[PBE+D3(BJ)] hexagonal ordered AlSe0.5S0.5 (space group P-6m2, #187), Fe-for-Al substitution (next to 1 Al and 3 S), substituted fraction x = 1/16: unit-cell parameter a = 3.655 Å, unit cell dimension c = 15.73 Å, average nearest-neighbor distance at the 4-coordinate dopant site = 2.317 Å, ΔV/V (per-atom volumes) = -0.754 %